Computed values

We ran DFT-r2SCAN on AuSrBaSi₃ (010) [Fmmm] and found that its work function is 1.92 eV.
When Zn₂CdMgS₄ [I4̄] is calculated with G0W0 with spin-orbit coupling, the calculated band gap is 3.70 eV.
When titanium nitride is calculated with phonons alone in r²SCAN, at 300 K, the mean free path of electrons at 300 K in r2SCAN, with any correction for spin-orbit coupling is 3.8 nm and the phonon-limited resistivity at 300 K in r2SCAN, with any correction for spin-orbit coupling is 16.33 μΩ cm.
When GaInZnSe₄ [I4̄] is calculated with r²SCANh, the net moment is 0.00 μB per atom.
We ran DFT-r2SCAN on RuIn3 [P42/mnm] and found that its density is 8.22 g/cm³, its energy above competing phases is -241 meV/atom and its cohesive energy is 3.62 eV/atom.
When Ga₃Au₂ [P3̄m1] is calculated with r²SCAN+rVV10, the density is 10.76 g/cm³, the cohesive energy is 3.46 eV/atom and the states at Fermi level is 0.331 per eV per atom.
When Rh₂LaSi₂ [I4/mmm] is calculated with DFT-r2SCAN, the logarithmic mean energy of the phonons that couple in r2SCAN is 20.0 meV, the London penetration depth without defects in r2SCAN is 57 nm, the coherence length without defects in r2SCAN is 806 nm, the spread of the superconducting gap over the Fermi surface in r2SCAN is 117 % and the product of λ and the phonons' mean square energy in r2SCAN is 278 meV².
When In₂Cd₅Te₈ [I4̄m2] is calculated with DFT-r2SCAN, the density is 5.62 g/cm³, the energy above competing phases is 8 meV/atom and the cohesive energy is 2.42 eV/atom.
We ran r²SCAN+rVV10 on lead squarate [I4/mcm] (remark: with a line 86% as strong at 151 cm⁻¹) and found that its strongest Raman line between 120 and 400 cm⁻¹ is 195 cm⁻¹.
When CrSc₃O₆ [R3̄] is calculated with DFT-r2SCAN (remark: the magnetic order is undecided), the net moment is 0.00 μB per atom.
We ran DFT-r2SCAN on CoFeP [Pnma] and found that its volume is 10.8 Å³ per atom.
We ran DFT-r2SCAN on Ni₅Sc₆ [Immm] and found that its shear modulus is 40 GPa and its Young's modulus is 106 GPa.
When RbSb₂Se₄ [P1̄] is calculated with a photodiode's simulation (drift-diffusion, with HSE06's gap and AMSET on r²SCAN's bands) (remark: for evenly absorbed light, since the calculation absorbs none), the photodiode bandwidth is 0.68 GHz and the saturation current density is 279.2 A/cm².
When molybdite (molybdenum trioxide) is calculated with Boltzmann equation in r²SCAN+D4, the share of the lattice thermal conductivity that is tunnelling between modes at 300 K by the Boltzmann equation in r2SCAN is 4.00 %, the mean lattice thermal conductivity at 300 K by the Boltzmann equation in r2SCAN is 7.57 W/(m K), the mean width of the phonons, as a share of their frequency, in r2SCAN with dispersion forces at 300 K is 2.1 %, the lattice thermal conductivity in its worst direction at 300 K by the Boltzmann equation in r2SCAN is 2.11 W/(m K) and the ratio of the lattice thermal conductivity in r2SCAN with dispersion forces at 300 K in the best direction to that in the worst is 5.36.
We ran r²SCAN+rVV10 on the (02-21) surface of Li3Sn4Se8 [R-3m] and found that its surface energy is 0.44 J/m².
We ran r²SCAN with the coupling to phonons on GaNb₄C₃ [P6₃/mmc] and found that its Sommerfeld coefficient γ in r2SCAN, with any correction for spin-orbit coupling is 7.55 mJ/(mol K²).